Simulation summary

1. Sr2HfZrO6 (No. 124): MACE-MPA-0 (machine-learned potential) highest Gamma-point phonon wavenumber of the calculated cell 778.6 cm-1, ΔE vs. I4/m order 0.417 meV/atom
2. TlKMnF4 (No. 107): GGA-PBEsol (remark: doubtful) calculated bandgap energy 0.73 eV
3. Ga2PCl (P-6m2): PBE+SOC calculated Eg (direct) 0.964 eV
4. CuAl3 (No. 166): MACE-MPA-0 (machine-learned potential) atomic volume 15.1 Å³/atom
5. CaO2 (No. 139): TPSS (remark: doubtful) orientationally averaged effective hole mass (harmonic average) 1.952 m₀
6. ScNbSe4 (No. 187), -1.2% biaxial strain parallel to (0001): PBE+D3(BJ) atomic volume 21.8 Å³/atom
7. Ni4In3Al3 (P2/m): GGA-PBE atomic volume 16.1 Å³/atom
8. Hf2TiGeO8 (Cm), +1% biaxial strain in the (001) plane: HSEsol calculated Eg (direct) 4.632 eV
9. Co12ZnAl3 (No. 123): PET-OMat-S (machine-learned potential) (remark: without LO-TO splitting) ω_max(Γ) 342 cm-1
10. Na3Ba3BiP2 (No. 174), applied [0001]–[11-20] shear of +5.4%: GGA-PBEsol average nearest-neighbor distance 3.117 Å, shortest bond length from P to its first coordination sphere 2.966 Å, maximum distance from P to its first-shell neighbors 3.476 Å
11. ScMoGa2 (No. 25): GGA-PBEsol E_f -0.20 eV/atom
12. Fe6PdNi (P4/mmm): GGA-PBEsol E_f 0.08 eV/atom
13. Pd4GeTi (No. 187), 3 GPa: SCAN DOS near EF (about ±0.2 eV) 0.663 states/eV per atom
14. LaIBr (No. 186): PBE+D3(BJ) calculated bandgap energy 0.00 eV
15. Cs2Ni2Cl3I3 (Cm), no spin: GGA-PBE atomic volume 33.2 Å³/atom
16. SnBi2Te4 (I-4m2): GGA-PBE atomic volume 36.0 Å³/atom